HSE06+SOC gives hole-type charge carriers in tetragonal lanthanum fluorosulfide (LaSF) [P4/nmm] a highest power factor over relaxation time (300 K) of 11 ×10¹⁰ W/(m K² s), a highest power factor over relaxation time (600 K) of 35 ×10¹⁰ W/(m K² s) and a highest power factor over relaxation time (900 K) of 62 ×10¹⁰ W/(m K² s).
r²SCAN+SOC gives negative charge carriers (e⁻) in monoclinic YScGe2O7 [C2] a highest power factor over relaxation time (300 K) of 2.9 ×10¹⁰ W/(m K² s), a highest power factor over relaxation time (600 K) of 7.7 ×10¹⁰ W/(m K² s) and a highest power factor over relaxation time (900 K) of 13 ×10¹⁰ W/(m K² s).
HSE06+SOC gives holes in ZnMoTeO6 [P21212] a highest power factor over relaxation time (300 K) of 21 ×10¹⁰ W/(m K² s), a highest power factor over relaxation time (600 K) of 29 ×10¹⁰ W/(m K² s) and a highest power factor over relaxation time (900 K) of 30 ×10¹⁰ W/(m K² s).
r²SCAN+SOC gives negative charge carriers (e⁻) in monoclinic AgB4O6F [C2] a highest power factor over relaxation time (300 K) of 3.4 ×10¹⁰ W/(m K² s), a highest power factor over relaxation time (600 K) of 9.4 ×10¹⁰ W/(m K² s) and a highest power factor over relaxation time (900 K) of 16 ×10¹⁰ W/(m K² s).
HSE06+SOC predicts that electrons in Ba2TiSe2S2 [I4/mmm] has a highest power factor over relaxation time (300 K) of 6.8 ×10¹⁰ W/(m K² s), a highest power factor over relaxation time (600 K) of 13 ×10¹⁰ W/(m K² s) and a highest power factor over relaxation time (900 K) of 17 ×10¹⁰ W/(m K² s).
HSE06+SOC predicts that holes in Na3PaF8 [I4/mmm] has a highest power factor over relaxation time (300 K) of 14 ×10¹⁰ W/(m K² s), a highest power factor over relaxation time (600 K) of 19 ×10¹⁰ W/(m K² s) and a highest power factor over relaxation time (900 K) of 19 ×10¹⁰ W/(m K² s).
HSE06+SOC gives hole-type charge carriers in tetragonal Rh2WO6 [P42/mnm] a highest power factor over relaxation time (300 K) of 22 ×10¹⁰ W/(m K² s), a highest power factor over relaxation time (600 K) of 35 ×10¹⁰ W/(m K² s) and a highest power factor over relaxation time (900 K) of 38 ×10¹⁰ W/(m K² s).
HSE06+SOC predicts that negative charge carriers (e⁻) in monoclinic Ga2Se2S [Cc] has a highest power factor over relaxation time (with a coefficient of at least 100 microvolt per K, 600 K) of 5.1 ×10¹⁰ W/(m K² s).
HSE06+SOC predicts that electrons in Sc3AlO6 [R-3] has a highest power factor over relaxation time (300 K) of 11 ×10¹⁰ W/(m K² s), a highest power factor over relaxation time (600 K) of 25 ×10¹⁰ W/(m K² s) and a highest power factor over relaxation time (900 K) of 31 ×10¹⁰ W/(m K² s).
HSE06+SOC predicts that hole-type charge carriers in orthorhombic Ca2BiVO6 [Cmc21] has a highest power factor over relaxation time (300 K) of 9.2 ×10¹⁰ W/(m K² s), a highest power factor over relaxation time (600 K) of 14 ×10¹⁰ W/(m K² s) and a highest power factor over relaxation time (900 K) of 17 ×10¹⁰ W/(m K² s).
r²SCAN+SOC gives electrons in K2CuVS4 [Fddd] (remark: The undoped crystal's own electrons and holes change the coefficient by 10 μV/K or more up to 10¹⁸ per cm³ at 900 K, and the second set's often at heavier doping and lower temperature too. Those values hang on the gap, and on giving electrons and holes the same relaxation time. r2SCAN usually makes a gap too narrow. HSE06 gives these bands a gap of 2.29 eV) a highest power factor over relaxation time (300 K) of 9.6 ×10¹⁰ W/(m K² s), a highest power factor over relaxation time (600 K) of 16 ×10¹⁰ W/(m K² s) and a highest power factor over relaxation time (900 K) of 18 ×10¹⁰ W/(m K² s).
r²SCAN+SOC gives hole-type charge carriers in orthorhombic zinc diphosphide (ZnP2) [Pna21] a highest power factor over relaxation time (with a coefficient of at least 100 microvolt per K, 300 K) of 26 ×10¹⁰ W/(m K² s).